rhombohedral ScPaS₄ (R-3m) / r²SCANh, of the electrons alone, at long wavelengths / birefringence: 0.093 / refraction index: 3.109